Calculated properties

| Crystal | Symmetry | System | Theory | Remark | Calculated direct band gap [eV] | experiment |
|---|---|---|---|---|---|---|
| ScInO3 | R-3c, #167 | - | DFT-PBEsol | - | 1.925 | - |
| Ge5Si | Imm2, #44 | ε_biax = +1% in the (001) plane | DFT-PBEsol | - | 0.261 | - |
| CO2 | Ima2 | - | HSE06@PBE | - | 9.609 | - |
| TiSiC2 | P3m1, #156 | ε_biax = +1.5% in the (0001) plane | DFT-HSE06 | - | 1.807 | - |
| PbSe | Cmcm | - | r²SCAN+rVV10 | doubtful: the k-points may have missed a band edge, or a crossing of bands | 1.105 | PbSe (rocksalt, Fm-3m): smallest direct gap = 0.29 eV (300 K) |
| SnGeF2I2 | R-3m, #166 | - | DFT (LDA) | - | 1.799 | - |
| PtPdSe2S2 | P-1, #2 | uniaxial strain ε = -1% along [001] | r²SCAN+rVV10 | - | 0.858 | - |
| wurtzite lithium chloride | - | at 1 GPa | HSE06@PBE | - | 7.309 | LiCl (rock salt, Fm-3m) at ambient pressure: band gap = 9.4 eV (mostly low-temperature values) |
| K2FI | P4/mmm, #123 | at 1 GPa | DFT-PBE | - | 2.928 | - |
| ilmenite-type manganese metastannate | R-3, #148 | - | PBE+U | - | 1.265 | - |
| WMo3S8 | P-6m2, #187 | - | HSEsol | - | 2.055 | - |
| Mg2CdGe3O6 | Cm, #8 | - | PBE0@PBE | - | 3.583 | - |
| BaZnAsF | P4/nmm | - | GW (G0W0@PBEsol) | - | 0.883 | - |
| In2SeS | Pmn2_1, #31 | - | DFT-HSE06 | - | 2.137 | - |
| half-Heusler HfNiSi | - | at 16 GPa | DFT-HSE06 | - | 1.552 | - |
| In5AlN6 | R3, #146 | ε_biax = -2.4% in the (0001) plane | HSE06@PBE | - | 1.075 | - |
| CdPbTe2 | P3m1, #156 | - | DFT-HSE06 | - | 2.062 | - |
| Ca3SnI8 | P3m1, #156 | - | HSE06@PBE | - | 2.852 | - |
| PbSn2C3 | P3m1, #156 | - | DFT-HSE06 | doubtful: the pseudopotential, basis or grid may have caused an error | 1.707 | - |
| AlBiO3 | R-3, #148 | lattice parameters set to TiBiO3 values | DFT-HSE06 | - | 2.898 | - |
| ZrSi2O6 | C222, #21 | lattice parameters set to GeSi2O6 values | mBJ | - | 6.616 | - |
| CsCdF2I | Pmmm | +1% biaxial strain in the (001) plane, other dimensions held | DFT-PBE | - | 2.197 | - |
| CdSc2SnO6 | P-3m1 | - | DFT-HSE06 | - | 1.473 | - |
| KYTi2O6 | P4/mmm, #123 | at 6 GPa | RPBE | - | 2.160 | - |